First-principles data

Compound, Symmetry, Method, Remark, Result
NaCd₂InSe₄, "I4̄2m, no. 121", DFT-PBEsol, -, directional harmonic mean hole mass ⟨1/mh*⟩⁻¹ 0.287 m_e; arithmetic mean of the Voigt and Reuss shear moduli 10.69 GPa; Young's modulus E in the Hill approximation 29.48 GPa; elastic stiffness c11 51.72 GPa; elastic stiffness c12 36.38 GPa; elastic stiffness c13 36.38 GPa
Rb2Li2GeO4, C2/m, DFT-r2SCAN, -, directional harmonic mean hole mass ⟨1/mh*⟩⁻¹ 2.024 m_e
CsKAu₂F₈, "Imm2, no. 44", DFT-PBEsol, -, directional harmonic mean hole mass ⟨1/mh*⟩⁻¹ 2.873 m_e
MgMoO4, Cmcm, SCAN, -, directional harmonic mean hole mass ⟨1/mh*⟩⁻¹ 1.349 m_e
Ba₃Be₃AsP₂H₃, "R3, no. 146", r²SCAN+D3(BJ)-ATM, -, directional harmonic mean hole mass ⟨1/mh*⟩⁻¹ 1.928 m_e; highest Γ-point phonon frequency of the simulation cell 1530 cm⁻¹
Li₂SrCaSb₂, "P3̄m1, no. 164", DFT-r2SCAN, -, directional harmonic mean hole mass ⟨1/mh*⟩⁻¹ 0.212 m_e
Ca₂AsP₃N₈, "P1, no. 1", r²SCAN+D4, doubtful, directional harmonic mean hole mass ⟨1/mh*⟩⁻¹ 1.305 m_e
MgY2ZrN4, I-42m, DFT-r2SCAN, -, directional harmonic mean hole mass ⟨1/mh*⟩⁻¹ 1.456 m_e
K₂Mg₂PSb, "P4mm, no. 99", TPSS, doubtful, directional harmonic mean hole mass ⟨1/mh*⟩⁻¹ 0.593 m_e
Mg2HgZn3S6, P3m1, DFT-PBEsol, -, directional harmonic mean hole mass ⟨1/mh*⟩⁻¹ 0.482 m_e; arithmetic mean of the Voigt and Reuss shear moduli 23.23 GPa; Young's modulus E in the Hill approximation 62.44 GPa; elastic stiffness c11 97.67 GPa; elastic stiffness c12 52.05 GPa
Ag₂ZrCl₆, "R3̄, no. 148", MGGAC, doubtful, directional harmonic mean hole mass ⟨1/mh*⟩⁻¹ 2.648 m_e
BeMg₄S₄Te, "R3m, no. 160", r²SCAN+D4, -, directional harmonic mean hole mass ⟨1/mh*⟩⁻¹ 0.439 m_e
YInW2O8, P-3m1, MGGAC, doubtful, directional harmonic mean hole mass ⟨1/mh*⟩⁻¹ 2.855 m_e
lanthanum monosilicate, "I4₁/amd, no. 141", DFT-PBEsol, -, directional harmonic mean hole mass ⟨1/mh*⟩⁻¹ 2.489 m_e; arithmetic mean of the Voigt and Reuss shear moduli 51.50 GPa; Young's modulus E in the Hill approximation 135.8 GPa; elastic stiffness c11 221.9 GPa; elastic stiffness c12 103.8 GPa
CsIrSe₂, "R3m, no. 160", DFT-r2SCAN, -, directional harmonic mean hole mass ⟨1/mh*⟩⁻¹ 0.847 m_e
ScInN₂, "R3m, no. 160", DFT-r2SCAN, -, directional harmonic mean hole mass ⟨1/mh*⟩⁻¹ 0.495 m_e
K₃SbTe₃, "R3m, no. 160", DFT (LDA), -, directional harmonic mean hole mass ⟨1/mh*⟩⁻¹ 0.644 m_e
CuAlSSe, Cc, DFT (LDA), -, directional harmonic mean hole mass ⟨1/mh*⟩⁻¹ 0.453 m_e
Rb₂Sc₂F₄BrCl₃, "I4mm, no. 107", DFT-r2SCAN, doubtful, directional harmonic mean hole mass ⟨1/mh*⟩⁻¹ 2.065 m_e
Rb₂CaI₃Cl, "Immm, no. 71", DFT (LDA), doubtful, directional harmonic mean hole mass ⟨1/mh*⟩⁻¹ 1.176 m_e
BiAlTe3, P21/m, DFT-r2SCAN, -, directional harmonic mean hole mass ⟨1/mh*⟩⁻¹ 0.636 m_e
Zn₄Se₃Te, "Cm, no. 8", DFT-PBEsol, -, directional harmonic mean hole mass ⟨1/mh*⟩⁻¹ 0.238 m_e; arithmetic mean of the Voigt and Reuss shear moduli 26.53 GPa; Young's modulus E in the Hill approximation 69.35 GPa; Poisson's ratio (Voigt–Reuss–Hill average) 0.307; polycrystalline longitudinal elastic wave velocity vl 4.170 km/s; vt (polycrystal) 2.200 km/s
InSb₃STe₅, "Pm, no. 6", r²SCAN+D3(BJ), doubtful: the gap is so narrow that the bands may be inverted, directional harmonic mean hole mass ⟨1/mh*⟩⁻¹ 0.218 m_e
RbAlTe2, C2/c, DFT-r2SCAN, -, directional harmonic mean hole mass ⟨1/mh*⟩⁻¹ 0.824 m_e
Hf3SSe5, P3m1, rVV10, -, directional harmonic mean hole mass ⟨1/mh*⟩⁻¹ 0.263 m_e
VN2F4, P-1, HSE06+D3(BJ), doubtful, directional harmonic mean hole mass ⟨1/mh*⟩⁻¹ 6.364 m_e
Pt₄SeS₃, "I4̄2m, no. 121", SG4, doubtful, directional harmonic mean hole mass ⟨1/mh*⟩⁻¹ 0.367 m_e
InGa5ScP7, R3m, DFT-r2SCAN, -, directional harmonic mean hole mass ⟨1/mh*⟩⁻¹ 0.396 m_e
CaGeAs2, I-42d, DFT-r2SCAN, -, directional harmonic mean hole mass ⟨1/mh*⟩⁻¹ 0.279 m_e
Ca₂PN₃, "Cmc2₁, no. 36", vdW-DF3-opt2, -, directional harmonic mean hole mass ⟨1/mh*⟩⁻¹ 1.793 m_e
Mg₂Zn₂SeTe₃, "P4̄m2, no. 115", DFT (LDA), -, directional harmonic mean hole mass ⟨1/mh*⟩⁻¹ 0.307 m_e; arithmetic mean of the Voigt and Reuss shear moduli 17.16 GPa; Young's modulus E in the Hill approximation 46.06 GPa; elastic stiffness c11 79.04 GPa; elastic stiffness c12 24.75 GPa
LuSnSbO6, P312, vdW-DF2, doubtful, directional harmonic mean hole mass ⟨1/mh*⟩⁻¹ 3.698 m_e